Calculated properties

| compound | symmetry | theory | result | lab value |
|---|---|---|---|---|
| Hf1 Rh1 | Pm-3m, #221 | vdW-DF3-opt2 | lattice constant a 3.244 Å | a = 3.227 Å (CsCl type, X-ray diffraction) |
| chernovite (YAsO4) | - | r2SCAN+D3 | lattice constant a 7.044 Å; lattice constant c 6.287 Å | a = 7.039, c = 6.272 Å (chernovite, single crystal) |